DFT results

monoclinic zirconia, F_O-Sc_Zr pair, charge +1, spin 1/2, on the O site with 3 Zr at a mean 2.09 Å, about C1 symmetry, nucleus: Zr with 7 O at 2.04 to 2.26 Å, 2.26 Å from the atom with the most spin by hybrid DFT (HSE06) (remark: the isotropic part is numerically unsure by about 3 MHz; the isotropic part lacks core polarization) → smallest-magnitude principal value of the ⁹¹Zr hyperfine tensor 7.59 MHz, ⁹¹Zr hyperfine interaction tensor eigenvalue of second-largest magnitude 8.32 MHz, ⁹¹Zr hyperfine interaction tensor eigenvalue of greatest magnitude 9.45 MHz
ordered Hf₀.₅Zr₀.₅O₂ (Pc), S_O, polar orthorhombic phase, Hf and Zr in alternate (001) planes, charge -1, spin 1/2, on the O site with 1 Hf and 2 Zr at a mean 2.11 Å, about C1 symmetry, nucleus: Zr with 6 O at 2.10 to 2.38 Å and 1 S at 2.37 Å, with the most spin by hybrid DFT (HSE06) (remark: hardly checked against measurements for such a metal; much of the isotropic part may be the PAW potential's error; the isotropic part is numerically unsure by about 3 MHz; the orbital term is left out, and may be large; the isotropic part lacks core polarization) → smallest-magnitude principal value of the ⁹¹Zr hyperfine tensor 48.6 MHz, ⁹¹Zr hyperfine interaction tensor eigenvalue of second-largest magnitude 65.2 MHz, ⁹¹Zr hyperfine interaction tensor eigenvalue of greatest magnitude 90.7 MHz